[DFT (LDA)] RP-type layered perovskite Sr4Ti3O10, (001) film at +1% biaxial strain, space group Cmce, the ideal Ruddlesden-Popper cell's axes a ≤ b, single domain at 0 K and fixed strain (remark: the same calculation in r2SCAN+rVV10 missed its lab check; functionals disagree on whether it's polar; one mode may be slightly unstable): lower bound on the mean static permittivity = 2200, zero-frequency dielectric constant for E ⊥ film plane = 32.6, lower bound on the static permittivity along a = 3300, lower bound on the static permittivity along b = 3300, static εr along c = 32.6
[DFT (LDA)] periodic (001) heterostructure of alternating SrTiO3 and SrHfO3 perovskite layers, 1 and 1 cation planes in turn, stress-free, space group Pc, pseudocubic axes a ≤ b, single domain at 0 K and fixed strain (remark: the same calculation in r2SCAN+rVV10 missed its lab check; the cell is polar, so this may be a frozen ferroelectric's response; its symmetry isn't settled; omits the quantum motion that keeps real SrTiO3 non-polar): lower bound on the mean static permittivity = 54, static dielectric constant along the stacking direction = 47.0, lower bound on the static permittivity along a = 58, lower bound on the static permittivity along b = 58, static εr along c = 47.0
[DFT-PBEsol] rutile-type TiO2 with 2 substitutional Ga on the Ti sublattice and 1 vacancy on the O sublattice per 24-formula-unit cell, lowest arrangement found, stress-free, space group Amm2, the ideal rutile cell's axes a ≤ b, single domain at 0 K and fixed strain (remark: the same calculation in r2SCAN+rVV10 missed its lab check; a very soft mode makes the permittivity uncertain along one axis; functionals disagree over twofold along one direction; its symmetry isn't settled; undoped rutile TiO2 comes out much too soft): lower bound on the mean static permittivity = 430, static κ along the a axis = 188, static permittivity εb = 188, lower bound on the static permittivity along c = 950
[DFT-PBEsol] SrTiO3 (perovskite), (001) film at -0.5% biaxial strain, space group Cm, pseudocubic axes a ≤ b, single domain at 0 K and fixed strain (remark: the same calculation in r2SCAN+rVV10 missed its lab check; functionals disagree over twofold along one direction; functionals disagree on whether it's polar; the cell is polar, so this may be a frozen ferroelectric's response; its symmetry isn't settled; omits the quantum motion that keeps real SrTiO3 non-polar): lower bound on the mean static permittivity = 1300, zero-frequency dielectric constant for E ⊥ film plane = 169, static κ along the a axis = 620, lower bound on the static permittivity along b = 3200, static εr along c = 169